Simulation summary

amorphous SiO2 with 4.1 OH per nm², band of the O-H stretch of hydrogen-bonded OH bonded to Si (the lower in wavenumber of 2 such; one mode per cell) at the reacting site before the step O-H* + (O)2Hf(C5H5)(NMe2)* → (O)3Hf(C5H5)* + HNMe2 (earlier: HfCp(NMe2)3 binds at O-H and loses NMe2 as HNMe2, then the grafted group loses NMe2 as HNMe2 to another O-H), 1.5 nm² cell
functional: r²SCAN+rVV10
remark: not checked against measurements; one small patch, and a learned potential made the glass
infrared intensity (per cell, field normal to the surface): 0.0 km/mol

Rh(111) (clean), band of the C-C stretch of CH bonded to two C and Ru (the lower in wavenumber of 2 such; one mode per cell) at the reacting site after the step RuCp2 → Ru(C5H5)* + C5H5*, 1.0 nm² cell
functional: r²SCAN+rVV10
remark: not checked against measurements; the product may have lower forms
infrared intensity (per cell, field normal to the surface): 5.2 km/mol

amorphous InGaZnO4 slab bearing 6.9 OH per square nanometer of surface, band of the O-H stretch of hydrogen-bonded OH bonded to Ga and In (the higher in wavenumber of 2 such; one mode per cell) at the reacting site after the step O-H* + O-WF5* → (O)2WF4* + HF (earlier: WF6 binds at O-H and loses F as HF), 1.2 nm² cell
functional: rev-vdW-DF2
remark: not checked against measurements; one small patch, and a learned potential made the glass; the product may have lower forms
infrared intensity (per cell, field normal to the surface): 0.2 km/mol

hydroxylated α-Al2O3(0001) surface with 15.3 bridging OH groups per nm², band of the bend of CH bonded to two C (mixed with the C-C stretch of CH bonded to two C; the 2nd highest in wavenumber of 9 such; one mode per cell) at the reacting site after the step O-H* + SiPh(OMe)3 → O-SiPh(OMe)2* + MeOH, 1.4 nm² cell
functional: DFT-PBEsol
remark: not checked against measurements; the product may have lower forms; rough, from few k-points
infrared intensity (per cell, summed over both in-plane directions): 9.9 km/mol